Simulation summary

Task: estimate the rev-vdW-DF2//r²SCAN+rVV10 result for the reaction O-Hf(MeCp)2(OMe)* + H2O + H2O → O-Hf(MeCp)2(OH)* + MeOH + H2O (co-reactant's ligand exchange; following O-H* + Hf(MeCp)2Me(OMe) → O-Hf(MeCp)2(OMe)* + CH4; the grafted Hf is bonded to one O of the surface) on silanol-terminated SiO2(101) in the α-cristobalite structure, αOH = 4.9 OH/nm² (single silanols only) (surface supercell of 1.63 nm²) (remark: r2SCAN+rVV10 missed its lab check on barriers; a higher saddle may lie on the way).
Answer: activation barrier (from the adsorbed state) 0.86 eV, transition-state energy (relative to the separated reactants) -0.29 eV, reverse barrier (from the adsorbed products) 0.11 eV and overall barrier (largest rise from any state to a later one, desorption included) 1.47 eV

Q: What does RPBE//r²SCAN+rVV10 give for the reaction O-H* + O-SiH2Cl* → (O)2SiH2* + HCl (later ligand exchange; following O-H* + SiH2Cl2 → O-SiH2Cl* + HCl; the grafted Si is bonded to one O of the surface) on mixed OH- and H-terminated Si(100)-(2×1), one of each on every dimer, OH all on one side of the dimer row (surface supercell of 1.18 nm²) (remark: r2SCAN+rVV10 missed its lab check on barriers)?
A: The activation barrier is 1.33 eV and the reverse barrier (from the adsorbed products) is 0.92 eV.